Computed values

Q: What does r2SCAN give for ScFe2Ge2 (I4/mmm)?
A: The plasma energy ħω_p is 3.74 eV, the vF,rms is 4.64 ×10⁵ m/s, the figure of merit ρ0λ is 18.2 ×10⁻¹⁶ Ω m², the smallest intraband plasma frequency is 3.68 eV, the ωp,max is 3.86 eV and the ρ × λ (best axis) is 18.1 ×10⁻¹⁶ Ω m².

Q: What does r2SCAN give for Rh2CeAs2 (P4/nmm)?
A: The plasma energy ħω_p is 2.90 eV, the vF,rms is 3.12 ×10⁵ m/s, the figure of merit ρ0λ is 19.9 ×10⁻¹⁶ Ω m², the smallest intraband plasma frequency is 2.19 eV, the ωp,max is 3.20 eV and the ρ × λ (best axis) is 16.2 ×10⁻¹⁶ Ω m².